Calculated properties

Calculations on lone Ti atom on substrate-free pristine single-layer graphene with rev-vdW-DF2 on r2SCAN+rVV10 geometries (remark: the same calculation in r2SCAN+rVV10 missed its lab check) yield a binding energy at the most stable site, relative to the free atom (positive = bound) of 1.76 eV and an energy at the top of the pass-through barrier, relative to the atom far from the sheet of 4.52 eV.

With one-shot HSE06 on r2SCAN+rVV10 orbitals and geometries, we obtain for a free-standing (010) film of 5 cation layers cut from non-polar orthorhombic (Pbcn) ZrO2 (indexed on a 5.0 × 5.6 × 5.2 Å cell, bare) (remark: not checked against measurements; the Pbcn crystal isn't quite a minimum; it may have no barrier to the lower form; only metastable; the k-mesh can miss a band edge) an electron affinity E_ea of the termination with the higher vacuum energy, using the bulk conduction band edge of -0.39 eV and an electron affinity measured from the bulk E_C to the lower of the two surface vacuum levels of -0.42 eV.

Calculations on GaBr2I → GaBrI + Br (gas phase) with ωB97M-V//ωB97X-D3(BJ) (remark: not checked against measurements) yield a dissociation energy at 0 K of 3.36 eV.

With RPBE on r2SCAN geometries, we obtain for vacancy-assisted W migration in Ti2AlN in No. 194 (occupying the Al lattice site, associated with a missing Al atom) (remark: not checked against measurements) a solute–vacancy binding enthalpy at 0 K (positive when the pair is bound) of 0.02 eV.

Calculations on the aqueous cleavage of the Zn-O bond of Zn(OH)(H2O)2-OZn(OH)(H2O)2 (a cluster model of an oxide of In, Ga, Zn or Sn, such as IGZO or ITO) by F⁻ (explicit solvation by 3 further H2O, 1 mol dm⁻³ etchant, mechanism in which the metal first coordinates the new ligand) with PBE0-D3(BJ)/SMD//B3LYP-D4 (remark: this method missed its lab check; the metal has fewer neighbors than in many solids, so may react far more easily than its film; the metal may hold too few waters; ωB97M-V's barriers on metals are below measured ones; forms with a further bridge, which can be much lower, were left out) yield an overall free-energy barrier ΔG‡ (25 °C, largest climb from the reactants or any earlier minimum) of 32.6 kJ mol⁻¹ and a base-10 logarithm of the per-bond Eyring rate in s⁻¹ at 25 °C and an etchant concentration of 1 mol L⁻¹ of 7.1.

With HSE06 ΔSCF, we obtain for a Si atom (bonded to 3 O at 1.61 to 1.72 Å and 1 N at 1.62 Å; 0.6 Å into the amorphous Si3N4 from the interface) in a stack of amorphous Al2O3 on amorphous Si3N4 (remark: atoms' shifts narrowly missed their lab check; one small model of the interface; the frozen core made Si's shifts 12% too large in test molecules) a ΔE_B(Si 2p) referenced to the average line position inside the a-Si3N4 layer of 2.04 eV.

With RPBE//rev-vdW-DF2, we obtain for F atom transfer from adsorbed SiF3I to the Si-terminated (112) surface of tetragonal WSi2, leaving SiF2I* an E_a,app (from the gas-phase reactant) of 1.34 eV.

With r2SCAN+rVV10, we obtain for manganese cluster (n = 4) on a monolayer WS2 support (lowest-energy structure found, unreacted with the surface) (remark: this method missed its lab check; rests on an intact structure that is metastable against reacting with the surface) a fragmentation energy into adsorbed clusters of 2 and 2 atoms of 2.01 eV.

Calculations on N at the coincidence interface of Ir(111) with TiN(001) (most stable interstitial site, one solute atom per 1.02 nm², matched at 16:11 surface cells, rotated by 4.3°, TiN strained by 3.6% and 0.3%) with DFT (r2SCAN) (remark: not checked against measurements; an idealized interface, with no sites tried inside the TiN) yield a solute binding energy relative to an interstitial site in bulk Ir, negative if bound of -1.98 eV.

Calculations on the Sc–Pd pair (neutral atoms, isolated) (state: lowest found, energy reference: free atoms) with scalar-relativistic PBE0 (remark: not checked against measurements) yield an interaction energy at a separation of 0.25 Å of 9968.9 eV, an interaction energy at a separation of 0.3 Å of 6624.0 eV, an interaction energy at a separation of 0.35 Å of 4444.2 eV, an interaction energy at a separation of 0.4 Å of 3105.4 eV, an interaction energy at a separation of 0.45 Å of 2239.3 eV and an interaction energy at a separation of 0.5 Å of 1653.7 eV.

Calculations on a Zn_In center in IGZO in No. 10 (cation-ordered model, 6-fold O-coordinated In site, mean neighbour distance 2.19 Å, spin moment 1 μB at charge 0 and 0 μB at charge -1, higher-energy local minimum at charge -1) with HISS (remark: such values missed their lab check) yield a free-to-bound emission linewidth at 0 K (electron capture in charge state 0) of 0.50 eV.

Calculations on an O atom (bonded to 2 In and 1 Ga; 3.68 Å from the defect) at an O vacancy (charge +2; the missing O was bonded to 1 In and 2 Ga; nearest metals In at 2.1 Å, Ga at 2.3 Å, Ga at 2.5 Å, Ga at 2.6 Å and Ga at 3.5 Å) in amorphous InGaZnO_x (In/Ga/Zn molar ratio 2/3/1) with HSE06 on r2SCAN geometries (remark: such values missed their lab check; a learned potential made the glass) yield a ¹⁷O quadrupolar coupling constant C_Q of 5.28 MHz.